Calculated properties

| Formula | Symmetry | Case | Functional | Remark | Result |
|---|---|---|---|---|---|
| wurtzite GaN | P63mc | K on Ga's site, net spin 1 μB at charge +1 and 2 μB at charge 0 | HISS | the spin is unsure; may be a broken-symmetry spin state; such values missed their lab check | reorganization energy in charge state +1, from the optimized geometry of charge state 0 0.72 eV; Huang–Rhys factor in charge state +1, starting from the geometry of charge state 0 19; ħω_eff, charge state q = +1, along the +1/0 configuration coordinate 33 meV; reorganization energy in charge state 0, from the optimized geometry of charge state +1 0.75 eV; Huang–Rhys factor in charge state 0, starting from the geometry of charge state +1 18; ħω_eff, charge state q = 0, along the +1/0 configuration coordinate 36 meV |
| Si-I | - | vacancy–oxygen defect pair (V_Si–Oᵢ), M_tot = 1 μ_B at q = +1, M_tot = 0 μ_B at q = 0 | HISS | a lower electronic state was found; from an extrapolated curve; such values missed their lab check | reorganization energy in charge state +1, from the optimized geometry of charge state 0 0.80 eV |
| sapphire (Al₂O₃) | - | oxygen vacancy (V_O), M_tot = 1 μ_B at q = -1, M_tot = 0 μ_B at q = -2 | r2SCAN | one charge is never the lowest (negative U); one charge would lose its carrier to a band; such values missed their lab check | reorganization energy in charge state -1, from the optimized geometry of charge state -2 1.46 eV; Huang–Rhys factor in charge state -1, starting from the geometry of charge state -2 27; ħω_eff, charge state q = -1, along the -1/-2 configuration coordinate 45 meV; ħω_eff, charge state q = -2, along the -1/-2 configuration coordinate 46 meV; emission bandwidth at 0 K for hole capture by a center of charge -2 0.71 eV |
| monoclinic HfO₂ | P2₁/c, no. 14 | selenium incorporated on the oxygen sublattice (Se_O), 4-fold Hf-coordinated O site, mean distance 2.20 Å, total magnetic moment 0 μB for q = +4 and 1 μB for q = +3, metastable configuration for q = +3 | HISS | it has rearranged away from the named sites; one charge is never the lowest (negative U); an unsure charge correction; such values missed their lab check | reorganization energy in charge state +4, from the optimized geometry of charge state +3 2.38 eV; Huang–Rhys factor in charge state +4, starting from the geometry of charge state +3 55; ħω_eff, charge state q = +4, along the +4/+3 configuration coordinate 41 meV; reorganization energy in charge state +3, from the optimized geometry of charge state +4 2.15 eV; Huang–Rhys factor in charge state +3, starting from the geometry of charge state +4 72; ħω_eff, charge state q = +3, along the +4/+3 configuration coordinate 27 meV |
| α-quartz SiO₂ | P3₂21, no. 154 | gallium–hydrogen defect pair (Ga_Si–Hᵢ), total magnetic moment 1 μB for q = -1 and 0 μB for q = -2, metastable configuration at q = -1 | r2SCAN | one charge is never the lowest (negative U); the pair isn't bound at some charges; such values missed their lab check | reorganization energy in charge state -1, from the optimized geometry of charge state -2 2.28 eV; reorganization energy in charge state -2, from the optimized geometry of charge state -1 2.45 eV |
| β-Ga2O3 | C2/m | vacancy of O next to interstitial H, on the O site with 4 Ga neighbours at a mean 2.01 Å, net spin 0 μB at charge +3 and 1 μB at charge +2, in a metastable form at charge +2 | DD-r2SCAN | one charge is never the lowest (negative U); the pair isn't bound at some charges; from an extrapolated curve; such values missed their lab check | reorganization energy in charge state +2, from the optimized geometry of charge state +3 0.99 eV; Huang–Rhys factor in charge state +2, starting from the geometry of charge state +3 21 |
| β-Si₃N₄ | - | platinum interstitial (Ptᵢ), M_tot = 0 μ_B at q = +2, M_tot = 1 μ_B at q = +1 | HSE06 | the spin is unsure; a lower electronic state was found; such values missed their lab check | reorganization energy in charge state +2, from the optimized geometry of charge state +1 0.99 eV; Huang–Rhys factor in charge state +2, starting from the geometry of charge state +1 16; ħω_eff, charge state q = +2, along the +2/+1 configuration coordinate 54 meV; reorganization energy in charge state +1, from the optimized geometry of charge state +2 1.06 eV; Huang–Rhys factor in charge state +1, starting from the geometry of charge state +2 19; ħω_eff, charge state q = +1, along the +2/+1 configuration coordinate 48 meV |
| InGaZnO₄ | P2/m, no. 10 | vacancy–hydrogen defect pair (V_Ga–Hᵢ), cation-ordered cell, M = 1 μB at charge +1, M = 0 μB at charge 0 | DD-r2SCAN | one charge is never the lowest (negative U); such values missed their lab check | reorganization energy in charge state +1, from the optimized geometry of charge state 0 1.38 eV; Huang–Rhys factor in charge state +1, starting from the geometry of charge state 0 37; ħω_eff, charge state q = +1, along the +1/0 configuration coordinate 34 meV; reorganization energy in charge state 0, from the optimized geometry of charge state +1 1.60 eV; Huang–Rhys factor in charge state 0, starting from the geometry of charge state +1 43; ħω_eff, charge state q = 0, along the +1/0 configuration coordinate 34 meV |